Calculated properties

Task: estimate the LDA result for HfSnTe4 (space group C2/m) (remark: doubtful).
Answer: electronic density of states near the Fermi level (within about 0.2 eV) 0.402 states/eV per atom

Task: estimate the PBEsol+SOC result for MnCoFe2Ni2 (space group P2/m) (on the lattice of MnCoPt2Ni2).
Answer: electronic density of states near the Fermi level (within about 0.2 eV) 1.113 states/eV per atom, maximum local spin moment 3.219 μ_B and highest atom-resolved orbital moment m_L in absolute value 0.087 μ_B

Task: estimate the MS0 result for Ta2NbS6 (space group P-31m).
Answer: electronic density of states near the Fermi level (within about 0.2 eV) 0.488 states/eV per atom

Q: What does PBEsol+SOC give for GdPd2Si2 (space group I4/mmm) (-4.5% axial strain along [001] at fixed cross-section)?
A: The electronic density of states near the Fermi level (within about 0.2 eV) is 0.467 states/eV per atom, the maximum local spin moment is 6.760 μ_B and the highest atom-resolved orbital moment m_L in absolute value is 0.037 μ_B.